DFT (r2SCAN) predicts that CeHf3O8 (P-1, no. 2) has a clamped-ion dielectric permittivity ε(∞) of 5.10, an ionic dielectric constant ε_ion of 19.6, an optical index n of 2.26, an optical anisotropy Δn of 0.071, an optical reflectivity at photon energies below Eg of 0.149 and a high-frequency polarizability α∞ of 20.2 Å³ per formula unit. DFT (r2SCAN) predicts that CrSi2-type TaGe2 has a coefficient of thermal expansion (CTE) in the a direction at 300 K of 10.0 ppm/K, a thermal expansion coefficient along the b axis at 300 K of 10.0 ppm/K and a linear thermal expansion coefficient along the c axis at 300 K of 8.6 ppm/K. DFT (r2SCAN) predicts that Ti7SiN8 (Fm-3m, no. 225) (at 600 K) (remark: metallic, and in good metals electrons carry most of the heat; by r2SCAN, their part is 21 W/(m K) at 300 K; the lattice part leaves out scattering by electrons, so may be too high) has a lattice heat conductivity of 8.4 W m-1 K-1, an isotopically pure κph of 8.5 W m-1 K-1, a lattice thermal conductivity at a grain size of 100 nm of 5.4 W m-1 K-1, a thermal diffusivity due to phonons of 2.1 mm²/s, a CV/V of 4.10 MJ/(m³ K) and a heat-capacity-weighted relative anharmonic linewidth (% of phonon frequency) of 6.1. r2SCAN+U and HSE06 predicts that NaFe2(HPO4)(PO4) (P-1) has a frequency ω of the strongest infrared-active mode of 2975 cm⁻¹, an infrared intensity IIR of the strongest IR-active phonon of 3214 km/mol, a combined IR intensity of all vibrational modes of 11202 km/mol and a highest polar LO phonon frequency of 3035 cm⁻¹.